First-principles data

Q: What does EAM (force field) give for Pt3AuPd2Cu6 [I4mm, #107] (remark: doubtful: it relaxed to a cell whose proportions differ from the given one's by over 8%)?
A: The cell volume per atom is 13.2 Å³/atom.

Task: estimate the PBEsol result for SrNiPdSn [P-6m2, #187].
Answer: density of states N(E) averaged over approximately E_F ± 0.2 eV 0.588 states/eV per atom